Calculated properties

Compound & System & Theory & Remark & Result \\
\hline
otherwise saturated Cl/Si(001)-(2×1) surface & reaction Si3H8(g) → Si2H5* + SiH3* (dissociative adsorption) at the two atoms of one dimer (bare Si and bare Si), 2.36 nm² cell & r²SCAN+rVV10 & - & zero-point energy correction to the activation barrier from the adsorbed state 0.03 eV; ΔZPE (separated reactants → transition state) 0.05 eV; zero-point vibrational energy (ZPVE) correction to the adsorption energy prior to reaction 0.03 eV; zero-point correction to the reaction energy (from the separated reactants to the product) 0.08 eV \\
bare 4H-SiC(11-20) & etch step CH3F(g) → CH3 (on 1 Si) + F (on 1 Si) (CH3F breaking its C-F bond), 1.07 nm² cell & r²SCAN+rVV10 & - & zero-point correction to the activation barrier from the adsorbed state -0.12 eV; ΔZPE of the transition state relative to the separated reactants -0.07 eV; zero-point energy contribution to the adsorption energy prior to reaction 0.06 eV \\
GaP(001)-2×2:H & reaction Zn(CH3)2(g) + H* → ZnCH3* + CH4(g) (exchange with a surface group; the molecule's C atom bonds to the surface group's H atom, and the rest of the molecule stays on the surface) at a surface P atom, one H on each dimer, 1.18 nm² cell & r²SCAN+rVV10 & - & zero-point energy correction to the activation energy from the adsorbed state -0.07 eV; ZPE(TS) − ZPE(separated reactants) -0.05 eV; ZPE contribution to the adsorption energy of the precursor state before reaction 0.03 eV; change in zero-point energy from the separated reactants to the separated products 0.06 eV \\
clean silicon (001) 2×1 surface with one tin atom just beneath the site & reaction SiH2Cl2(g) → SiHCl2* + H* (dissociative adsorption) at the two atoms of one dimer (bare Si and bare Si), 2.36 nm² cell & r²SCAN+rVV10 & - & zero-point energy correction to the activation energy from the adsorbed state -0.01 eV; ZPE(TS) − ZPE(separated reactants) -0.01 eV; ZPE contribution to the adsorption energy of the precursor state before reaction 0.01 eV; ZPE(product) − ZPE(separated reactants) 0.02 eV \\
amorphous SiO2 with 4.1 OH per nm² & etch step (*O)SiF3 + HCl(g) → *OH + SiClF3(g) (HCl breaking the last Si-O back bond; once the site has reacted with 1 HF), at a site where one Si atom starts bonded to F at 1.56, F at 1.57, F at 1.57, O at 1.59 Å, 1.45 nm² cell & r²SCAN+rVV10 & one patch of a glass that a learned potential made; one site of one small amorphous model; the surface is metastable, as it has a lower form & zero-point correction to the activation barrier from the adsorbed state 0.00 eV; ΔZPE of the transition state relative to the separated reactants 0.06 eV; zero-point energy contribution to the adsorption energy prior to reaction 0.06 eV; ΔE$_{ZPE}$ for the reaction, from isolated reactants to isolated products 0.10 eV \\
Ru(0001) bearing 4.0 terrace Cl per nm² & etch step *RuO + *Cl → RuOCl(g) (the Ru is an adatom, and takes Cl from the terrace), 1.01 nm² cell & r²SCAN+rVV10 & - & zero-point-energy contribution to the activation barrier -0.01 eV \\
fluorinated α-Al2O3(0001), with 10.2 F per nm² & ligand transfer F* + Hhfac → hfac* + HF, which hands hfac to a top Al atom (originally bonded to 2 O and 2 F), 1.37 nm² cell & r²SCAN+rVV10 & the starting site has a lower form & zero-point correction to the activation barrier from the adsorbed state -0.12 eV; ΔZPE of the transition state relative to the separated reactants -0.07 eV; zero-point energy contribution to the adsorption energy prior to reaction 0.05 eV; ΔE$_{ZPE}$ for the reaction, from isolated reactants to isolated products -0.07 eV \\
Mo(110) with 3.6 Cl per nm² on its terrace & etch step *MoCl2 + *Cl → MoCl3(g) (the Mo is an adatom, and takes Cl from the terrace), 1.12 nm² cell & r²SCAN+rVV10 & other bonds change too & zero-point-energy contribution to the activation barrier -0.03 eV \\
Si0.5Ge0.5(100)-(2×1), with one F on each dimer atom & etch step F2(g) → F (on a further Si) + F (on its neighbour Si and a further Ge), with the surface's Si-Ge parted (the first reaction of F2 near the Si-Ge dimer bond of (*Ge)(*GeF)(*Si)SiF), at a site where one Si atom starts bonded to F at 1.59, Si at 2.36, Ge at 2.39, Ge at 2.47 Å, 1.22 nm² cell & r²SCAN+rVV10 & one random arrangement of the alloy & zero-point correction to the activation barrier from the adsorbed state -0.02 eV; ΔZPE of the transition state relative to the separated reactants 0.01 eV; zero-point energy contribution to the adsorption energy prior to reaction 0.03 eV; ZPVE correction to ΔE$_{rxn}$ (product relative to separated reactants) 0.05 eV \\
β-Si3N4(0001) with 6.0 NH2 and 6.0 NH per nm² & etch step (*N)2(*NH)TiF + H2O(g) → (*N)2TiF(OH)···*NH2 (H2O adding across the Ti-N back bond (to *NH); Ti in place of the reacting Si atom), 1.50 nm² cell & r²SCAN+rVV10 & - & ZPE correction to the activation energy from the adsorbed state -0.07 eV; ΔZPE (separated reactants → TS) 0.02 eV; zero-point contribution to the adsorption energy of the reactant 0.08 eV; ZPE correction to ΔE$_{rxn}$ (product relative to separated reactants) 0.14 eV \\
otherwise H-covered Ge(001)-2×1 & reaction SiH4(g) → SiH3* + H* (dissociative adsorption; SiH3 goes to the Ge atom and H to the Sn atom) at the two atoms of one dimer (bare Ge and bare Sn), 2.56 nm² cell & r²SCAN+rVV10 & - & zero-point energy correction to the activation energy from the adsorbed state -0.12 eV; ZPE(TS) − ZPE(separated reactants) -0.09 eV; ZPE contribution to the adsorption energy of the precursor state before reaction 0.03 eV; ZPE(product) − ZPE(separated reactants) 0.01 eV \\
bixbyite-structure In$_2$O$_3$(111) surface hydroxylated with 3.4 bridge-bonded OH per nm² & reaction O-H* + Sn(iPr)(NMe2)3 → O-Sn(iPr)(NMe2)2* + HNMe2 (first ligand exchange), 1.78 nm² cell & r²SCAN+rVV10 & - & zero-point energy correction to the activation energy from the adsorbed state -0.08 eV; ZPE(TS) − ZPE(separated reactants) -0.07 eV; ZPE contribution to the adsorption energy of the precursor state before reaction 0.01 eV; change in zero-point energy from the separated reactants to the separated products 0.06 eV \\
otherwise clean Si(001)-(2×1) with one subsurface P atom directly below the reaction site & reaction PH2* → PH* + H* (decomposition of an adsorbed fragment; the group's H moves to a surface Si atom that is two bonds from its site, and its P atom bonds to a surface Si atom that is two bonds from its site) at the two atoms of one dimer (Si-PH2 and Si-H), 2.36 nm² cell & r²SCAN+rVV10 & a bare dimer is flat rather than buckled in some state & ZPE contribution to the activation energy -0.09 eV; ΔZPE of reaction 0.00 eV \\
SnF$_4$(001) surface & ligand transfer F* + TiCl4 → Cl* + TiFCl3, which hands Cl to a top Sn atom (originally bonded to 6 F), 1.65 nm² cell & r²SCAN+rVV10 & - & zero-point correction to the activation barrier from the adsorbed state 0.00 eV; ΔZPE of the transition state relative to the separated reactants 0.02 eV; zero-point energy contribution to the adsorption energy prior to reaction 0.02 eV; ΔE$_{ZPE}$ for the reaction, from isolated reactants to isolated products 0.00 eV \\
hydroxylated monoclinic ZrO2(-111), with 4.5 bridging OH per nm² & reaction O-Zr(C5H5)(NMe2)2* + O3 → O-Zr(NMe2)2(C5H5O3)* (oxidant's insertion; following O-H* + ZrCp(NMe2)3 → O-Zr(C5H5)(NMe2)2* + HNMe2; the grafted Zr is bonded to two O of the surface), 1.33 nm² cell & r²SCAN+rVV10 & an electron probably moves on adsorption; the surface has already gained unpaired spins & zero-point energy correction to the activation energy from the adsorbed state 0.00 eV; ZPE contribution to the adsorption energy of the precursor state before reaction 0.05 eV \\
clean (10-10) facet of wurtzite-structure ZnO & ligand transfer O* + MoF6 → O-MoF5* + F*, which hands F to a top Zn atom (originally bonded to 3 O), 1.34 nm² cell & r²SCAN+rVV10 & the saddle may be that of another motion & zero-point correction to the activation barrier from the adsorbed state -0.02 eV; ΔZPE of the transition state relative to the separated reactants 0.00 eV \\
clean GaAs(110) & reaction N (adatom) + As (top layer) → N (top layer) + As (adatom) (an adatom's exchange into the top layer), 1.35 nm² cell & r²SCAN+rVV10 & - & zero-point correction to the activation barrier (from an intermediate) -0.02 eV; ΔZPE of reaction 0.02 eV \\
Nb(110) bearing 3.3 terrace F per nm² & etch step *NbOF2 + *F → NbOF3(g) (the Nb is an adatom, and takes F from the terrace), 1.23 nm² cell & r²SCAN+rVV10 & its electronic state is in doubt & zero-point-energy contribution to the activation barrier -0.01 eV; ΔZPE of reaction with the products at infinite separation 0.00 eV \\
AlN(10-10) with Al-NH$_2$ and N-H surface groups, one on each top Al and N atom & reaction N-H* + HfCl4 → N-HfCl3* + HCl (first ligand exchange), 0.93 nm² cell & r²SCAN+rVV10 & other bonds change too & zero-point energy correction to the activation energy from the adsorbed state -0.04 eV; ZPE(TS) − ZPE(separated reactants) 0.02 eV; change in zero-point energy from the separated reactants to the separated products -0.14 eV \\
clean Si(001)-2×1, with one Ga atom in the nearest like top site that isn't bonded to the site & reaction SiH2Cl2(g) → SiHCl2* + H* (dissociative adsorption) at the two atoms of one dimer (bare Si and bare Si), 2.36 nm² cell & r²SCAN+rVV10 & - & zero-point energy correction to the activation energy from the adsorbed state -0.02 eV; ZPE(TS) − ZPE(separated reactants) -0.01 eV; ZPE contribution to the adsorption energy of the precursor state before reaction 0.01 eV; ZPE(product) − ZPE(separated reactants) 0.02 eV \\
H-terminated Ge(110) except at the reaction site & reaction H2Se(g) → SeH* + H* (dissociative adsorption) at two bonded surface atoms (bare Ge and bare Ge), 1.36 nm² cell & r²SCAN+rVV10 & - & zero-point energy correction to the activation energy from the adsorbed state -0.08 eV; ZPE(TS) − ZPE(separated reactants) -0.01 eV; ZPE contribution to the adsorption energy of the precursor state before reaction 0.06 eV; ZPE(product) − ZPE(separated reactants) 0.06 eV \\
unpassivated clean AlAs(110) surface & reaction P (adatom) + As (top layer) → P (top layer) + As (adatom) (an adatom's exchange into the top layer), 1.36 nm² cell & r²SCAN+rVV10 & - & ZPE contribution to the activation energy -0.01 eV; ΔZPE of reaction 0.01 eV \\
H/GaN(000-1) & reaction In(CH3)3(g) + H* → In(CH3)2* + CH4(g) (exchange with a surface group; the molecule's C atom bonds to the surface group's H atom, and the rest of the molecule stays on the surface) at a surface N atom, H on three top atoms in four, 1.05 nm² cell & r²SCAN+rVV10 & - & zero-point energy correction to the activation energy from the adsorbed state -0.15 eV; ZPE(TS) − ZPE(separated reactants) -0.09 eV; ZPE contribution to the adsorption energy of the precursor state before reaction 0.06 eV; change in zero-point energy from the separated reactants to the separated products 0.00 eV \\
bare Rh(111) facet & reaction O2 → O* + O* (dissociative adsorption), 0.99 nm² cell & r²SCAN+rVV10 & r2SCAN+rVV10's magnetism here may be an artefact & zero-point energy correction to the activation energy from the adsorbed state -0.04 eV; ZPE(TS) − ZPE(separated reactants) 0.01 eV; ZPE contribution to the adsorption energy of the precursor state before reaction 0.04 eV; ZPE(product) − ZPE(separated reactants) 0.05 eV \\